When a Zn atom (neighbours O at 1.97, 1.99, 2.01, 2.09 and 2.30 Å; nearest metal Ga at 2.95 Å; 2.18 Å from the defect) at interstitial H (charge +1; as a hydroxyl; nearest metals Zn at 2.2 Å, Zn at 2.4 Å, Zn at 2.7 Å, In at 2.7 Å and In at 2.9 Å) in InGaZnO4 (amorphous) is calculated with r2SCAN (remark: not checked against measurements; a learned potential made the glass; without the cell's charged background, about 0.2 eV higher per unit of positive charge; with the core hole its sign may differ), the Zn 1s XPS binding energy shift (initial-state approximation) referenced to the mean of all Zn sites in the defect-free film is 0.04 eV and the defect-induced initial-state shift in the Zn 1s binding energy of the same atom is 0.61 eV.